Computed values

Formula; Space group; Case; Method; Remark; Result
SiH2Cl2* dissociation to SiHCl2* + H* on the Co/Si termination of CoSi(100), Cp-precovered at 1.9 nm⁻²; -; 1.56 nm² surface supercell; rev-vdW-DF2; not checked against measurements; reaction energy with each species adsorbed separately 0.00 eV
H/Si(100)-(2×1) at 1 ML coverage (one H on each dimerized Si); -; those unreacted Si-H bonds that were held in place (7 per cell) around the step Si-H* + Si(nPr)(OMe)3 → Si-Si(nPr)(OMe)2* + MeOH, 1.2 nm² supercell; finite-field PBEsol; "not checked against measurements; each bond is taken as a local mode"; total integrated IR intensity of their stretching bands before the step (out-of-plane polarization) 95 km/mol
H3O⁺-promoted hydrolysis in water of the Sc-O bond in Sc(OH)2(H2O)-OSi(OH)3, a cluster model of scandium silicate; -; hydrolytic pathway, 1 M etchant, 3 added explicit waters; ωB97M-V/SMD//B3LYP-D4; "this method missed its lab check; the change with temperature is unreliable; the metal has fewer neighbors than in many solids, so may react far more easily than its film; the metal may hold too few waters; ωB97M-V's barriers on metals are below measured ones; forms with a further bridge, which can be much lower, were left out"; "Gibbs energy of activation at 80 °C taken as the largest increase from the reactants or any preceding minimum 60.6 kJ/mol; log10 of the reaction rate per bond in 1/s from the Eyring equation at 80 °C with 1 M etchant 3.9; Gibbs energy of activation at 160 °C taken as the largest increase from the reactants or any preceding minimum 63.0 kJ/mol; log10 of the reaction rate per bond in 1/s from the Eyring equation at 160 °C with 1 M etchant 5.4"
the aqueous conversion of [Ce(C5H7NO4)(H2O)5]⁺ (square antiprismatic, doublet, ligand bound by 1 amine N and 2 carboxyl O) to [Ce(C5H7NO4)(H2O)6]⁺ (tricapped trigonal prismatic, doublet, ligand bound by 1 amine N and 2 carboxyl O); -; "balanced by liquid water; ligand, in any protonation state: L-glutamate"; PBE0-D3(BJ)/SMD//B3LYP-D4 with no outer waters; not checked against measurements; ΔG°(25 °C) 10.2 kJ/mol
one H sitting in an O vacancy of amorphous Sn-Zn oxide having Sn:Zn = 1:2; -; H bound to a pair of Sn atoms at distances of 1.84 and 2.15 Å, q = +1, no O closer to H than the one at 2.65 Å; DFT (r2SCAN); "a learned potential made the glass; this method's wavenumbers just missed their lab check"; "highest harmonic vibrational frequency of H 1393 cm⁻¹; q_Bader(H) -0.44 e"
shorted capacitor of polar (Pca21) Hf0.5Zr0.5O2 (001) on Ti-ended TiN(111) and under Ta-ended TaN(111); -; 8 cation planes thick, ordered alloy, rock-salt TiN and rock-salt TaN strained to fit the film, abrupt single-domain model, polarization counted from cubic fluorite, polarized away from the top interface; PBEsol with a finer k-mesh on r2SCAN+rVV10 geometries; "the same calculation in HSE06 missed its lab check; an electrode reconstructed; the film became distorted at an interface"; "φBn at the interface where P points from the electrode into the film 0.83 eV; n-type Schottky barrier with polarisation pointing towards the interface 0.27 eV; hole barrier height for polarization directed away from the interface 3.18 eV; EF − EV at the interface that the polarisation points towards 3.74 eV"
otherwise clean 2×2 reconstruction of the InP(111)A face; -; "reaction C2H5* → H* + C2H4(g) (β-hydride elimination; the group's β H atom goes to a surface P atom that is bonded to its site) at two bonded surface atoms (In-C2H5 and bare P), surface cell area 1.80 nm²"; RPBE//r2SCAN+rVV10; not checked against measurements; "ΔE_rxn (separated products) 0.57 eV; E_rxn, adsorbed final state, no desorption 0.86 eV; desorption energy of the gas-phase product -0.29 eV"
Al2Sc; Fd-3m; unsupported (100) film with a thickness of 0.5 nm, made, 5 layers, Al on both surfaces, 300 K, current ∥ less conductive in-plane <110>; PBEsol on rescaled r2SCAN geometries; not checked against measurements; "width-normalised ballistic conductance for a chemical potential shift of -0.2 eV 4.10 G₀/nm; width-normalised ballistic conductance for a chemical potential shift of -0.1 eV 3.72 G₀/nm; width-normalised ballistic conductance for a chemical potential shift of +0.1 eV 2.07 G₀/nm; width-normalised ballistic conductance for a chemical potential shift of +0.2 eV 2.18 G₀/nm"
elementary step Ir(acac)(CO)2* → Ir(CH3C(O)CC(CH3)O)(CO)2* + H* on CO-precovered Ir(211) (7.7 CO/nm²); -; 1.82 nm² cell, acac: acetylacetonate; rev-vdW-DF2; "this method missed its lab check on clean surfaces' barriers; the barrier may be far too high, as the path may not begin at the reactant's lowest pose"; "apparent activation barrier, referenced to the gas-phase reactant -1.28 eV; ΔΔE_TS (covered − clean, each vs. gas phase) 2.03 eV"
GaAs; -; Si-vacancy pair (Si_{As}–V_{As}), spin-polarized, total moment 0 μB at charge state +2 and 1 μB at charge state +1; DD-r2SCAN; one charge is never the lowest (negative U); "ΔQ (+2/+1) 5.43 amu^½ Å; largest single-atom relaxation between charge states +2 and +1 0.57 angstrom"
hydroxylated (101) face of α-cristobalite SiO2 with 4.9 OH nm⁻² present as single silanols; -; "band of the bend of OH bonded to Si (mixed with the Si-O stretch of OH bonded to Si; motion of the slab's own bonds; 5 modes per cell) at the reacting site after the step O-MoOCl3* + NH3 → O-MoOCl2(NH2)* + HCl (earlier: MoOCl4 binds at O-H and loses Cl as HCl), 1.6 nm² supercell"; DFT-PBEsol; "not checked against measurements; the product may have lower forms; rough, from few k-points"; total in-plane IR intensity per cell (both components added) 430 km/mol
Mn_Co at the Σ3 (112)[1-10] STGB in fluorite-type CoSi2; -; segregant areal density 0.96 nm^-2; LDA + Landauer transport; "the same calculation in r2SCAN missed its lab check on pure metals' clean boundaries; what a magnetic solute adds depends strongly on the functional; may not be converged"; "impurity-induced excess boundary resistance (resistance × area) 0.14 fΩ m²; specific resistance 1.72 fΩ m²; R̄ 58.6 %; area-normalized Landauer conductance 0.3397 ×10¹⁵ S/m²"
gaseous CoCp(chd); -; name: (1,3-cyclohexadiene)(cyclopentadienyl)cobalt; ωB97X-D3(BJ); -; zero-point vibrational energy 5.773 eV
Mo2C; Pbcn; K dissolved, chemical potentials bounded by the elemental phases or spontaneous vacancy formation, competing compounds not considered; optB86b-vdW on r2SCAN geometries; the same calculation in r2SCAN missed its lab check; "activation energy for Mo-vacancy-mediated diffusion at equilibrium under Mo-rich conditions, referenced to the most stable site 4.92 eV; activation energy for Mo-vacancy-mediated diffusion at equilibrium under C-rich conditions, referenced to the most stable site 4.64 eV"
amorphous InGaZnO_x (In/Ga/Zn molar ratio 2/3/1); -; "Ga atom (bonded to 4 O; 3.25 Å from the defect) at an O vacancy with one H 3.0 Å away (charge -1; as H on metal; the missing O was bonded to 2 Ga and 1 Zn; the metals nearest to the vacant site are Zn at 1.8 Å, In at 2.0 Å, In at 2.5 Å, Ga at 3.3 Å and Ga at 3.5 Å)"; HSE06 on r2SCAN geometries; "such values missed their lab check; a learned potential made the glass; metals trap two of the electrons, and in HSE06 such forms are almost never as stable as charge +1; includes a lasting rearrangement of the glass"; ⁷¹Ga quadrupolar coupling constant C_Q 20.6 MHz
Hf2Si2O5N2 with an amorphous structure; -; reaction Si-O + H2 → Si-H + H-O of one molecule with one Si-O bond, attack on Si bonded to 1 O and 3 N, cleaving one typical 1.63 Å bond to O that bridges 2 Si at 132°; transition-state theory on r2SCAN+rVV10; "not checked against measurements; a learned potential made the glass; the highest of 2 saddles; rough, as the saddle's unstable mode wasn't resolved; the attacked bond doesn't fully break; a higher saddle may lie on the way; the search may have missed a lower form; no tunnelling or back reaction"; "common logarithm of the preexponential factor A in s⁻¹ (T = 25 °C, zero-point contribution included) 10.2; common logarithm of the preexponential factor A in s⁻¹ (T = 400 °C, zero-point contribution included) 11.1; common logarithm of the preexponential factor A in s⁻¹ (T = 900 °C, zero-point contribution included) 11.3"
amorphous oxide of In and Ga in the atomic ratio 1:5; -; O atom (bonded to 3 Ga at 1.85 to 1.96 Å), no defects, quench #5; HSE06 on r2SCAN geometries; "such values missed their lab check; a learned potential made the glass"; ¹⁷O quadrupolar coupling constant C_Q 6.73 MHz
NiAl; Pm-3m; La migration by the vacancy mechanism, on Al's site, paired with a vacancy of Al, rich limits set by the pure elements or spontaneous vacancies, ignoring other compounds; RPBE on r2SCAN geometries; "the same calculation in r2SCAN missed its lab check; diffusion in real samples may be far faster"; "activation energy of diffusion with equilibrium vacancies, Ni-rich 1.82 eV; activation energy of diffusion with equilibrium vacancies, Al-rich 2.87 eV"
reconstructed C54 TiSi2(001) slab with 5.1 I per nm² adsorbed; -; surface unit cell of 1.57 nm²; r2SCAN+rVV10; a rebuilt layer, which a real surface needn't reach; "mean net atomic charge (Bader) of added I with 1 Ti neighbours -0.46 e; mean bonded I-Ti interatomic distance, added I attached to 1 Ti 2.621 angstrom"
bare MgO(100); -; "band of the symmetric Si-C stretch of CH3 bonded to Si (mixed with the Si-C stretch of CH3 bonded to Mg and Si; one mode per cell) at the reacting site after the step SiMe3(NMe2) → SiMe3* + NMe2*, 1.4 nm² supercell"; HSE06-D3(BJ); the product may have lower forms; average length of the stretching bonds 1.866 angstrom
4H-SiC; P63mc; S-vacancy pair (S_{C}–V_{C}), 4H polytype, charge 0, on the C site with 4 Si at 1.88 to 1.90 Å, atom: Si with 2 C at 2.20 to 2.21 Å, 3 Si at 2.28 to 2.45 Å and 1 S at 2.45 Å, 2.4 Å from the defect; r2SCAN ΔSCF; "such values missed their lab check; the frozen core may make Si's shifts 10 to 20% too large"; "Si 2p core-level shift relative to the same site in the perfect crystal -0.94 eV; Si 2p XPS chemical shift vs. the mean of all silicon sites in the defect-free crystal -0.95 eV; initial-state contribution to the Si 2p core-level shift relative to the same site in the perfect crystal -0.36 eV; screening contribution to the Si 2p binding-energy shift with respect to the corresponding site in the pristine crystal -0.58 eV"
gas-phase dissociation VH(NHMe)3 → VH(NHMe)2 + NHMe; -; -; r2SCAN-D4//ωB97X-D3(BJ); not checked against measurements; BDE(0 K) 3.20 eV
O solute at the fcc Al Σ3 (112)[1-10] STGB; -; segregant areal density 1.28 nm^-2; DFT (r2SCAN); this method missed its lab check; energy change on moving the solute from its most stable bulk Al site to the most stable segregation site (negative if bound) -0.24 eV
nitrogen on the oxygen site near the interface of a-SiO2 on a-InGaZnO4; -; mixed Ga/In/Zn coordination (1/1/1), 2.5 Å inside a-InGaZnO4 from interface 1; hybrid DFT (HSE06); "one site in one model; a metastable level; the glass itself may hold the carrier; a nearby site is lower; a lower state of another sort isn't counted; includes a wider rearrangement of the stack; not converged with the cell's size; an unsure charge correction; this method missed its lab check"; "thermodynamic transition level ε(+4/+3) relative to the valence band maximum of amorphous InGaZnO4 1.88 eV; trap depth below the conduction band of amorphous InGaZnO4, +4/+3 transition 0.75 eV; thermodynamic transition level ε(+4/+3) relative to the valence band maximum of amorphous SiO2 2.25 eV; trap depth below the conduction band of amorphous SiO2, +4/+3 transition 5.22 eV"